Computed values

With ωB97M-V/SMD//B3LYP-D4, we obtain for the first transition state of Si-Ge bond breaking in the wet etching of SiGe by aqueous OH⁻ (cluster model Si(GeH$_{3}$)$_{2}$F-GeH$_{3}$) (3 further explicit waters, etchant at 1 mol/L, associative path; at this point: Si-O forms and 2 H transfers) a Si-Ge Wiberg bond order (bond to the leaving group) of 0.96, an IAO net charge q(Si) of the central atom of 0.66 e, a net atomic charge of the leaving Ge from IAO population analysis of 0.22 e and a Si-O Wiberg bond order (forming bond) of 0.13.

With ωB97M-V/SMD//B3LYP-D4, we obtain for the second transition state in the aqueous oxidation of the Si-Ge bond of Si(GeH3)F2-GeH3 (a cluster model of SiGe) by HO2⁻ (3 further explicit waters, etchant at 1 mol/L, multistep oxidation; at this point: Ge-O forms, Si-Ge breaks, O-O breaks and H transfer) a Si-Ge Wiberg bond order (bond to the leaving group) of 0.61, an IAO net charge q(Si) of the central atom of 1.41 e and a net atomic charge of the leaving Ge from IAO population analysis of 0.09 e.

With ωB97M-V/SMD//B3LYP-D4, we obtain for the second intermediate in the aqueous cleavage of the Si-Ge bond of SiH(SiH3)2-GeH3 (a cluster model of SiGe) by F⁻ (3 further explicit waters, etchant at 1 mol/L, associative path; at this point: with the bond broken and a new group on the center) a Si-Ge Wiberg bond order (bond to the leaving group) of 0.08, an IAO net charge q(Si) of the central atom of 0.65 e, a net atomic charge of the leaving Ge from IAO population analysis of -0.29 e and a WBI(Si–F, new bond) of 0.51.